First-principles data

a freestanding ZrO2 membrane with (-111) faces and 6 cation layers, derived from the monoclinic P21/c polymorph (with 2 H2O taken up on each face, doped with 1 Al for Zr and 1 interstitial H per 44 Å² cell, dopants in the second cation layer) was studied in r2SCAN on r2SCAN+rVV10 geometries (remark: not checked against measurements; sensitive to the arrangement of H), where its change in vacuum-level offset upon doping (face nearer the dopants minus far face) equals -0.11 eV.
a substrate-free HfO2 film with a thickness of 6 cation layers, cut parallel to the (001) plane of the polar Pca21 crystal (polar axis c, 1×2 cell, with 2 × (OH⁻ added on the positive face and H⁺ added on the negative face), doped with 2 N for O and 1 O vacancy per 52 Å² cell, dopants in the outermost cation layer at the polarization's positive face) was studied in r2SCAN on r2SCAN+rVV10 geometries (remark: not checked against measurements; includes a lasting rearrangement of the host; sensitive to the arrangement of H), where its change in vacuum-level discontinuity on dopant incorporation (surface with positive polarization charge minus surface with negative polarization charge) equals 0.16 eV.
a substrate-free ZrO2 film with a thickness of 6 cation layers, cut parallel to the (001) plane of the polar Pca21 crystal (polar axis ∥ c, 1×2 cell (53 Å²), per cell: 2 OH⁻ added on the (+) face, as many H⁺ on the (−) face, 2 mid-film Zr replaced by Dy, 1 O vacancy) was studied in r2SCAN+rVV10 (remark: not checked against measurements; the doped film is only metastable; includes a rearrangement of a face; sensitive to the arrangement of H; its sign can depend on which middle layer the dopants took), where its change in vacuum-level discontinuity on dopant incorporation (surface with positive polarization charge minus surface with negative polarization charge) equals -1.40 eV.
Within LDA on r2SCAN+rVV10 geometries, a freestanding HfO2 membrane with (-111) faces and 6 cation layers, derived from the monoclinic P21/c polymorph (with 2 H2O taken up on each face, doped with 1 Al for Hf and 1 interstitial H per 44 Å² cell, dopants in the second cation layer) (remark: not checked against measurements; sensitive to the arrangement of H) is found to have a change in vacuum-level offset upon doping (face nearer the dopants minus far face) of -0.13 eV.
a substrate-free ZrO2 film 6 cation layers thick, cut parallel to the (101) plane of the tetragonal P42/nmc crystal (indexed on a 3.6 × 3.6 × 5.2 Å cell, with 2 H2O taken up on each face, doped with 2 Y for Zr and 1 O vacancy per 45 Å² cell, dopants in the second cation layer) was studied in LDA on r2SCAN+rVV10 geometries (remark: not checked against measurements; includes a lasting rearrangement of the host; sensitive to the arrangement of H), where its change in vacuum-level offset upon doping (face nearer the dopants minus far face) equals -0.63 eV.
a freestanding Hf0.5Zr0.5O2 membrane with (-111) faces and 6 cation layers, derived from the monoclinic P21/c polymorph (Hf and Zr in alternate planes, with 2 H2O taken up on each face, doped with 1 Ge for Hf per 44 Å² cell, dopants in the second cation layer at the face with the higher vacuum level before doping) was studied in r2SCAN on r2SCAN+rVV10 geometries (remark: not checked against measurements; sensitive to the arrangement of H), where its change in the vacuum-level step ΔE_vac due to doping (high-E_vac minus low-E_vac surface, labeled before doping) equals 0.02 eV.
Within PBEsol on r2SCAN+rVV10 geometries, a substrate-free Hf0.5Zr0.5O2 film with a thickness of 6 cation layers, cut parallel to the (111) plane of the polar Pca21 crystal (polarization parallel to c, Hf and Zr on alternate planes, 1×2 cell, 2 × (OH⁻ added at the polarization's positive face, H⁺ added at its negative face), 2 La substituting Hf and 1 O vacancy per 91 Å² cell, dopants in the outermost cation layer at the polarization's negative face) (remark: not checked against measurements; includes a lasting rearrangement of the host; sensitive to the arrangement of H) is found to have a change in vacuum-level discontinuity on dopant incorporation (surface with positive polarization charge minus surface with negative polarization charge) of 0.53 eV.
Within LDA on r2SCAN+rVV10 geometries, a free-standing (001) film of 6 cation layers cut from polar orthorhombic (Pca21) Hf0.5Zr0.5O2 (polar axis c, Hf and Zr in alternate planes, 1×2 cell, with 2 × (OH⁻ added on the positive face and H⁺ added on the negative face), doped with 2 Lu for Hf and 1 O vacancy per 53 Å² cell, dopants in the outermost cation layer at the polarization's negative face) (remark: not checked against measurements; sensitive to the arrangement of H) is found to have a change in vacuum-level discontinuity on dopant incorporation (surface with positive polarization charge minus surface with negative polarization charge) of 0.02 eV.
a free-standing (001) film of 6 cation layers cut from polar orthorhombic (Pca21) ZrO2 (polar axis c, 1×2 cell, with 2 × (OH⁻ added on the positive face and H⁺ added on the negative face), doped with 2 In for Zr and 1 O vacancy per 53 Å² cell, dopants in the middle layers) was studied in r2SCAN on r2SCAN+rVV10 geometries (remark: not checked against measurements; includes a rearrangement of a face; sensitive to the arrangement of H; its sign can depend on which middle layer the dopants took), where its change in vacuum-level discontinuity on dopant incorporation (surface with positive polarization charge minus surface with negative polarization charge) equals -1.35 eV.
a substrate-free Hf0.5Zr0.5O2 film with a thickness of 6 cation layers, cut parallel to the (001) plane of the polar Pca21 crystal (polarization parallel to c, Hf and Zr on alternate planes, 1×2 cell, 2 × (OH⁻ added at the polarization's positive face, H⁺ added at its negative face), 2 Nd substituting Hf and 1 O vacancy per 53 Å² cell, dopants in the outermost cation layer at the polarization's negative face) was studied in r2SCAN+rVV10 (remark: not checked against measurements; sensitive to the arrangement of H), where its change in vacuum-level discontinuity on dopant incorporation (surface with positive polarization charge minus surface with negative polarization charge) equals 0.39 eV.
a free-standing (111) film of 6 cation layers cut from polar orthorhombic (Pca21) HfO2 (polar axis c, with 1 × (OH⁻ added on the positive face and H⁺ added on the negative face), doped with 1 Si for Hf per 45 Å² cell, dopants in the outermost cation layer at the polarization's negative face) was studied in PBEsol on r2SCAN+rVV10 geometries (remark: not checked against measurements; includes a lasting rearrangement of the host; sensitive to the arrangement of H), where its change in vacuum-level discontinuity on dopant incorporation (surface with positive polarization charge minus surface with negative polarization charge) equals -0.87 eV.
a substrate-free Hf0.5Zr0.5O2 film with a thickness of 6 cation layers, cut parallel to the (001) plane of the polar Pca21 crystal (P along c, Hf/Zr alternating planes, 1×2, +P face capped with 2 OH⁻ and −P face with 2 H⁺, 2×Sc_Hf and 1×V_O per 53 Å² cell, dopants in the topmost cation layer at the OH⁻-capped +P face) was studied in r2SCAN+rVV10 (remark: not checked against measurements; includes a lasting rearrangement of the host; sensitive to the arrangement of H), where its change in vacuum-level discontinuity on dopant incorporation (surface with positive polarization charge minus surface with negative polarization charge) equals 0.34 eV.
a substrate-free Hf0.5Zr0.5O2 film with a thickness of 6 cation layers, cut parallel to the (001) plane of the polar Pca21 crystal (P along c, Hf/Zr alternating planes, 1×2, +P face capped with 2 OH⁻ and −P face with 2 H⁺, 1×Mg_Hf and 1×V_O per 53 Å² cell, dopants in the topmost cation layer at the OH⁻-capped +P face) was studied in LDA on r2SCAN+rVV10 geometries (remark: not checked against measurements; sensitive to the arrangement of H), where its change in vacuum-level discontinuity on dopant incorporation (surface with positive polarization charge minus surface with negative polarization charge) equals 0.28 eV.
Within r2SCAN+rVV10, a substrate-free Hf0.5Zr0.5O2 film 6 cation layers thick, cut parallel to the (101) plane of the tetragonal P42/nmc crystal (indexed on a 3.6 × 3.6 × 5.2 Å cell, Hf and Zr in alternate planes, with 2 H2O taken up on each face, doped with 1 Si for Hf per 45 Å² cell, dopants in the second cation layer at the face with the higher vacuum level before doping) (remark: not checked against measurements; sensitive to the arrangement of H) is found to have a change in the vacuum-level step ΔE_vac due to doping (high-E_vac minus low-E_vac surface, labeled before doping) of -0.02 eV.
a substrate-free ZrO2 film with a thickness of 6 cation layers, cut parallel to the (111) plane of the polar Pca21 crystal (polar axis c, with 1 × (OH⁻ added on the positive face and H⁺ added on the negative face), doped with 1 Ti for Zr per 46 Å² cell, dopants in the middle layers) was studied in r2SCAN+rVV10 (remark: not checked against measurements; sensitive to the arrangement of H; its sign can depend on which middle layer the dopants took), where its change in vacuum-level discontinuity on dopant incorporation (surface with positive polarization charge minus surface with negative polarization charge) equals 0.01 eV.
a substrate-free Hf0.5Zr0.5O2 film with a thickness of 6 cation layers, cut parallel to the (001) plane of the polar Pca21 crystal (polarization parallel to c, Hf and Zr on alternate planes, 1×2 cell, 2 × (OH⁻ added at the polarization's positive face, H⁺ added at its negative face), 1 Ba substituting Hf and 1 O vacancy per 53 Å² cell, dopants in the outermost cation layer at the polarization's negative face) was studied in PBEsol on r2SCAN+rVV10 geometries (remark: not checked against measurements; sensitive to the arrangement of H), where its change in vacuum-level discontinuity on dopant incorporation (surface with positive polarization charge minus surface with negative polarization charge) equals -0.51 eV.
a substrate-free HfO2 film with a thickness of 6 cation layers, cut parallel to the (111) plane of the polar Pca21 crystal (polar axis c, with 1 × (OH⁻ added on the positive face and H⁺ added on the negative face), doped with 1 La for Hf and 1 interstitial H per 45 Å² cell, dopants in the outermost cation layer at the polarization's positive face) was studied in r2SCAN+rVV10 (remark: not checked against measurements; includes a lasting rearrangement of the host; sensitive to the arrangement of H), where its change in vacuum-level discontinuity on dopant incorporation (surface with positive polarization charge minus surface with negative polarization charge) equals -0.74 eV.
a free-standing (111) film of 6 cation layers cut from polar orthorhombic (Pca21) HfO2 (polar axis c, with 1 × (OH⁻ added on the positive face and H⁺ added on the negative face), doped with 1 Ti for Hf per 45 Å² cell, dopants in the outermost cation layer at the polarization's positive face) was studied in PBEsol on r2SCAN+rVV10 geometries (remark: not checked against measurements; sensitive to the arrangement of H), where its change in vacuum-level discontinuity on dopant incorporation (surface with positive polarization charge minus surface with negative polarization charge) equals 0.03 eV.
a free-standing (100) film of 6 cation layers cut from polar orthorhombic (Pca21) Hf0.5Zr0.5O2 (polar axis c, Hf and Zr in alternate planes, 1×2 cell, bare, doped with 2 Ga for Hf and 1 O vacancy per 51 Å² cell, dopants in the middle layers) was studied in r2SCAN+rVV10 (remark: not checked against measurements; the doped film is only metastable; its sign can depend on which middle layer the dopants took), where its change in the vacuum-level step ΔE_vac due to doping (high-E_vac minus low-E_vac surface, labeled before doping) equals 0.68 eV.